According to DFT-HSE06, N2OV6 (P-31m) has a D(E) averaged from about 0.2 eV below to about 0.2 eV above EF of 0.537 states/eV per atom.
At the DFT-r2SCAN level, PdCu2 (Fd-3m) shows a D(E) averaged from about 0.2 eV below to about 0.2 eV above EF of 0.316 states/eV per atom.
According to DFT (LDA), HfNbTe6Zr (P3m1) (+1.6% equibiaxial strain in (0001), other strain components zero) has a D(E) averaged from about 0.2 eV below to about 0.2 eV above EF of 0.504 states/eV per atom.
At the DFT (LDA) level, ordered Ta0.5Nb0.5Zn (P4/mmm) shows a D(E) averaged from about 0.2 eV below to about 0.2 eV above EF of 0.444 states/eV per atom.